Calculated properties

When the band of the Hf-O stretch of OH bonded to Hf and Zr (one mode per cell) at the reacting site after the step Zr-O-H* + HfCl4 → Zr-O-HfCl3* + HCl (earlier: ZrCl4 binds at O-H and loses Cl as HCl, then H2O replaces the grafted group's Cl with OH, releasing HCl (three times)) on α-cristobalite SiO2(101) slab bearing 4.9 single silanols (≡Si-OH) per square nanometer of surface (1.6 nm² cell) is calculated with r2SCAN+rVV10 (remark: the product may have lower forms; less sure, as it couples to atoms that were held), the weight of the assigned motion in the band is 59 %.